First-principles data

r2SCAN+U predicts that LiFe₂F₅ in No. 63 has an average volume per atom of 12.8 Å^3/atom.
r2SCAN+rVV10 gives CsLaS₂ in No. 166 an average volume per atom of 32.3 Å^3/atom.
r2SCAN gives YPtSi in Pnma an average volume per atom of 18.6 Å^3/atom.
r2SCAN gives CdCr2Te4 in Fd-3m an average volume per atom of 28.4 Å^3/atom.
r2SCAN gives SrOs₂Ge₂ in No. 139 an average volume per atom of 19.1 Å^3/atom.
r2SCAN+rVV10 predicts that Mg(HF)₂(BF₄)₂ in No. 14 has an average volume per atom of 10.3 Å^3/atom.
r2SCAN+U predicts that FeCrRh₂O₆ in No. 146 has an average volume per atom of 10.3 Å^3/atom.
r2SCAN+U gives molybdenum ferrite in No. 74 an average volume per atom of 11.6 Å^3/atom.